r²SCAN+rVV10 predicts that Ca2SiSe4 (Pnma, No. 62) (at a temperature of 300 K) has a κ_L along a of 1.6 W m⁻¹ K⁻¹, a lattice thermal conductivity along the b axis of 2.4 W m⁻¹ K⁻¹ and a lattice part of the thermal conductivity along c of 3.1 W m⁻¹ K⁻¹. r²SCAN+U predicts that CoAs2O4 (P42/m, No. 84) (at a temperature of 300 K) has a lattice contribution to the thermal conductivity of 5.4 W m⁻¹ K⁻¹, a lattice thermal conductivity without isotope scattering of 5.4 W m⁻¹ K⁻¹, a lattice thermal conductivity at a grain size of 100 nm of 3.6 W m⁻¹ K⁻¹, a thermal diffusivity of the lattice of 2.4 mm²/s, a C_V per unit volume of 2.28 MJ/(m³ K) and a mode-heat-capacity-weighted average anharmonic linewidth as a percentage of frequency of 1.8. r²SCAN+rVV10 gives Ca3In2As4 (Pnnm) (at 600 K) a lattice contribution to the thermal conductivity of 1.0 W m⁻¹ K⁻¹, a lattice thermal conductivity without isotope scattering of 1.0 W m⁻¹ K⁻¹, a lattice thermal conductivity at a grain size of 100 nm of 0.89 W m⁻¹ K⁻¹, a thermal diffusivity of the lattice of 0.65 mm²/s, a C_V per unit volume of 1.61 MJ/(m³ K) and a mode-heat-capacity-weighted average anharmonic linewidth as a percentage of frequency of 4.9. r2SCAN meta-GGA gives Ba2YNbO6 (I4/m) (at 300 K) a κ_L along a of 1.8 W m⁻¹ K⁻¹, a lattice thermal conductivity along the b axis of 1.8 W m⁻¹ K⁻¹ and a lattice part of the thermal conductivity along c of 1.9 W m⁻¹ K⁻¹.